- PbSe in R-3: an optimally tuned hybrid (PBE-based, with a spin-orbit correction) calculated lowest direct band gap minus fundamental band gap from the optimally tuned hybrid 0.09 eV